Calculated properties

beta-gallium oxide [C2/m], Fe_Ga-In_Ga complex, charge +1, spin 2, on the Ga site with 6 O at a mean 2.00 Å and the Ga site with 6 O at a mean 2.00 Å, about C1 symmetry; HSE06 (remark: the ground state is unsure); N↑ − N↓ summed over all Fe atoms 3.65 electrons; N↑ − N↓ summed over all Ga atoms 0.04 electrons; N↑ − N↓ summed over all In atoms 0.00 electrons; N↑ − N↓ summed over all O atoms 0.31 electrons
wurtzite GaN [P63mc], Fe on Ga's site next to P on N's site, charge -1, spin 2, about Cs symmetry; PBEsol on HSE06 geometries; N↑ − N↓ summed over all Fe atoms 3.25 electrons; N↑ − N↓ summed over all Ga atoms 0.17 electrons; N↑ − N↓ summed over all N atoms 0.48 electrons; N↑ − N↓ summed over all P atoms 0.10 electrons